First-principles data

According to DFT (r2SCAN), Nb5MoSn2 [P-4m2, tetragonal] has a cell length a of 5.257 angstrom and a unit-cell edge length c of 5.280 angstrom.
Experiment gives BiFeO3 (R3c) a = 5.58, c = 13.874 Å (rhombohedral R3c, powder, XRD Rietveld). At the DFT (PBEsol) level, rhombohedral BiFeO3 [R3c, rhombohedral] shows a cell length a of 5.544 angstrom and a unit-cell edge length c of 13.65 angstrom.
At the DFT (PBEsol) level, substitutional niobium in Al [Immm, orthorhombic] (site fraction 1/48) shows a cell length a of 2.859 angstrom, a lattice parameter b of 2.839 angstrom, a unit-cell edge length c of 3.988 angstrom, an average distance from the dopant site to its 12 nearest neighbors of 2.810 angstrom and a relative variation of the volume per atom of 0.120 %.
According to DFT (r2SCAN), a substitutional nickel impurity at the ruthenium site (next to 2 Mo, 5 Ru, 2 Ta and 4 W) in Ta2W2MoRu5 [P2/m, monoclinic] (site fraction 1/15) has a cell length a of 6.865 angstrom, a lattice parameter b of 2.948 angstrom, a unit-cell edge length c of 7.526 angstrom, an average distance from the dopant site to its 13 nearest neighbors of 2.835 angstrom and a relative variation of the volume per atom of -0.714 %.
At the DFT (r2SCAN) level, a substitutional phosphorus impurity at the sulfur site (next to 1 Ag, 1 Ge and 2 Rh) in AgRhGeS4 [Imma, orthorhombic] (site fraction 1/16) shows a cell length a of 7.196 angstrom, a lattice parameter b of 7.300 angstrom, a unit-cell edge length c of 10.05 angstrom, an average distance from the dopant site to its 4 nearest neighbors of 2.361 angstrom and a relative variation of the volume per atom of 0.213 %.
At the DFT (PBEsol) level, MnFeNi2 [P4/mmm, tetragonal] shows a cell length a of 3.496 angstrom and a unit-cell edge length c of 3.539 angstrom.
According to DFT (r2SCAN), Fe4CoB2Si [Fmmm, orthorhombic] has a cell length a of 7.808 angstrom, a lattice parameter b of 7.810 angstrom and a unit-cell edge length c of 10.17 angstrom.
At the DFT (r2SCAN) level, Co substituting for Cr in MoCrC2 [P63/mmc] (12.5% Co) shows a cell length a of 2.842 angstrom, a unit-cell edge length c of 10.78 angstrom, an average distance from the dopant site to its 6 nearest neighbors of 2.081 angstrom and a relative variation of the volume per atom of -0.253 %.
According to hybrid DFT (HSE06), a substitutional lead impurity at the tin site in ZnSnPAs [I2_12_12_1, orthorhombic] (x_Pb = 25%) has a cell length a of 5.776 angstrom, a lattice parameter b of 5.807 angstrom, a unit-cell edge length c of 11.64 angstrom and an average distance from the dopant site to its 4 nearest neighbors of 2.641 angstrom.
At the DFT (r2SCAN) level, ScNbO4 [Pnc2, orthorhombic] shows a cell length a of 5.114 angstrom, a lattice parameter b of 4.818 angstrom, a unit-cell edge length c of 5.712 angstrom, a calculated density of 4.763 g/cc, a mean nearest-neighbour (NN) spacing of 1.939 angstrom and an average nearest-neighbor distance around Nb (CN = 6) of 2.020 angstrom.
According to DFT (r2SCAN), a substitutional hafnium impurity at the zirconium site in ZrNbN2 [P6_3mc, hexagonal] (x_Hf = 12.5%) has a cell length a of 3.164 angstrom, a unit-cell edge length c of 10.67 angstrom, an average distance from the dopant site to its 6 nearest neighbors of 2.239 angstrom and a relative variation of the volume per atom of 0.028 %.
At the DFT (r2SCAN) level, a substitutional bromine impurity at the oxygen site (3-fold site) in Pb3O4 [Pbam, orthorhombic] (site fraction 1/16) shows a cell length a of 7.640 angstrom, a lattice parameter b of 10.27 angstrom, a unit-cell edge length c of 3.508 angstrom, an average distance from the dopant site to its 3 nearest neighbors of 3.000 angstrom and a relative variation of the volume per atom of 14.37 %.
According to DFT (r2SCAN), Sr4Bi2O [P2_1/m, monoclinic] has a cell length a of 7.067 angstrom, a lattice parameter b of 7.401 angstrom and a unit-cell edge length c of 9.900 angstrom.
At the DFT (r2SCAN) level, V2Ru [P-3m1, trigonal] shows a cell length a of 4.210 angstrom, a unit-cell edge length c of 5.156 angstrom, a calculated density of 8.518 g/cc, a mean nearest-neighbour (NN) spacing of 2.556 angstrom and a minimum interatomic distance of 2.547 angstrom.
According to DFT (r2SCAN), Y2ScAg [P4/mmm] has a cell length a of 3.543 angstrom and a unit-cell edge length c of 8.482 angstrom.
According to DFT (r2SCAN), YCu4Ga2 [I4/mmm, tetragonal] has a cell length a of 6.377 angstrom, a unit-cell edge length c of 5.044 angstrom, a calculated density of 7.813 g/cc, a mean nearest-neighbour (NN) spacing of 2.500 angstrom and an average nearest-neighbor distance around Ga (CN = 10) of 2.617 angstrom.
According to hybrid DFT (HSE06), a substitutional palladium impurity at the yttrium site in M-YTaO4 (site fraction 1/4) has a cell length a of 6.881 angstrom, a lattice parameter b of 11.02 angstrom, a unit-cell edge length c of 5.000 angstrom, an average distance from the dopant site to its 8 nearest neighbors of 2.409 angstrom and a relative variation of the volume per atom of -0.892 %.
According to DFT (r2SCAN), a substitutional lithium impurity at the sodium site (site 2 of 2) in Na2SrSnI6 [R3, rhombohedral] (site fraction 1/6) has a cell length a of 8.032 angstrom, a unit-cell edge length c of 21.98 angstrom, an average distance from the dopant site to its 6 nearest neighbors of 3.099 angstrom and a relative variation of the volume per atom of -1.445 %.
According to DFT (r2SCAN), a substitutional tantalum impurity at the tungsten site (site 1 of 2) in W3O8 [P2/c, monoclinic] (x_Ta = 8.33%) has a cell length a of 5.006 angstrom, a lattice parameter b of 5.771 angstrom, a unit-cell edge length c of 10.46 angstrom, an average distance from the dopant site to its 6 nearest neighbors of 1.995 angstrom and a relative variation of the volume per atom of 0.110 %.
According to DFT (r2SCAN), InAl7P5As3 [Cm] has a cell length a of 25.98 angstrom, a lattice parameter b of 3.960 angstrom and a unit-cell edge length c of 6.854 angstrom.
At the DFT (r2SCAN) level, a substitutional carbon impurity at the nitrogen site in GaAlNP [P-4m2, tetragonal] (site fraction 1/8) shows a cell length a of 3.472 angstrom, a unit-cell edge length c of 10.08 angstrom, an average distance from the dopant site to its 4 nearest neighbors of 1.998 angstrom and a relative variation of the volume per atom of 0.383 %.
At the DFT (r2SCAN) level, a substitutional lead impurity at the germanium site in Sc3NiGa3Ge2 [P31m, trigonal] (site fraction 1/6) shows a cell length a of 6.733 angstrom, a unit-cell edge length c of 3.962 angstrom, an average distance from the dopant site to its 9 nearest neighbors of 2.887 angstrom and a relative variation of the volume per atom of 3.042 %.
In the lab, Ti2Ag (I4/mmm) shows a = 2.96, c = 11.85 Å (MoSi2 type (C11b), converted to the accepted unit cell). According to DFT (r2SCAN), Ti2Ag [I4/mmm] has a cell length a of 2.942 angstrom and a unit-cell edge length c of 11.84 angstrom.
Experimentally, CsK2ScP2O8 (P-3m1) has a = 5.484, c = 7.916 Å (glaserite type). According to DFT (r2SCAN), CsK2ScP2O8 [P-3m1, trigonal] has a cell length a of 5.507 angstrom and a unit-cell edge length c of 7.863 angstrom.